Calculated properties

compound & space group & case & method & result \\
\hline
Cs$_3$ReO$_4$ & Imm2, orthorhombic & Cr substituting for Re (Cr$_{Re}$), 1 of 4 replaced & DFT (r2SCAN) & M$_{tot}$ per cell 1 Bohr magnetons; maximum local spin moment 0.809 Bohr magnetons \\
Pd$_3$Au$_3$Ga$_2$ & P-62m, hexagonal & Ni substituting for Pd (Ni$_{Pd}$), 1 of 9 replaced & EV93 & density of states within about 0.4 eV of the Fermi energy 0.405 states/eV per atom \\